{"compound": "Ti4CoAg8Al3", "space_group": "P4/mmm", "system": "at 8 GPa", "method": "DFT-PBEsol", "remark": "doubtful", "density of electronic states g(E) within roughly 0.4 eV on either side of the Fermi level [states/eV per atom]": 0.853, "spin polarization P close to the Fermi level [%]": -16.47, "largest atomic spin magnetic moment [μB]": 1.620}
{"compound": "Ni7LuCa2P3", "space_group": "I-4m2, #119", "system": "on the lattice of Ca2LuPt7P3", "method": "DFT (r2SCAN)", "density of electronic states g(E) within roughly 0.4 eV on either side of the Fermi level [states/eV per atom]": 0.638}
{"compound": "AlTi3N2", "space_group": "P63/mmc, #194", "method": "DFT (LDA)", "density of electronic states g(E) within roughly 0.4 eV on either side of the Fermi level [states/eV per atom]": 0.468}
{"compound": "MgCd2Sc6Al3", "space_group": "C2/m", "method": "hybrid DFT (HSE06)", "density of electronic states g(E) within roughly 0.4 eV on either side of the Fermi level [states/eV per atom]": 0.505}